DFT results

Crystal	Space group	System	Method	Result
RbNaTiO3	C2/c	(010) slab, terminated by Rb over O	r2SCAN	displacement of surface rubidium atoms away from the middle of the slab -0.15 Å
MgZnPtO4	Imma	(110) slab, terminated by half a plane of Zn over 2 O	r2SCAN	displacement of surface zinc atoms away from the middle of the slab -0.85 Å
Li4SeO5	C2/c	(001) slab, terminated by Li over O and Li	r2SCAN	displacement of surface lithium atoms away from the middle of the slab -0.21 Å
AgBiF4	P4/mmm	(100) slab, terminated by half a plane of BiF2 over AgF2	r2SCAN	displacement of surface bismuth atoms away from the middle of the slab -0.12 Å; displacement of surface fluorine atoms away from the middle of the slab 0.04 Å
Rb2CrO4	Pnma	(010) surface, ending in O over Rb2CrO2	r2SCAN	displacement of surface oxygen atoms away from the middle of the slab -0.14 Å
NbPd2	Immm	(001) slab, terminated by Pd over Nb	r2SCAN	displacement of surface palladium atoms away from the middle of the slab -0.05 Å
LaZn4	Cmcm	(110) slab, terminated by Zn over 2 Zn	r2SCAN	displacement of surface zinc atoms away from the middle of the slab -0.24 Å
TbCu4Ag	F-43m	(100) surface, ending in half a plane of Ag over 2 Cu	r2SCAN	displacement of surface silver atoms away from the middle of the slab -0.25 Å
Y5SbTe5	C2/m	(010) slab, terminated by Y5SbTe5 over Y5SbTe5	r²SCAN+rVV10	displacement of surface yttrium atoms away from the middle of the slab -0.21 Å; displacement of surface antimony atoms away from the middle of the slab 0.16 Å
Cu3Sn	P63/mmc	(10-11) slab, terminated by 2 Cu over CuSn	r2SCAN	displacement of surface copper atoms away from the middle of the slab -0.29 Å
K3SbSe3	P213	(210) surface, ending in Sb over K and Se	r²SCAN+rVV10	displacement of surface antimony atoms away from the middle of the slab 0.36 Å
LiNO3·3H2O	Cmcm	(110) slab, terminated by H over OH	r²SCAN+rVV10	displacement of surface hydrogen atoms away from the middle of the slab -0.02 Å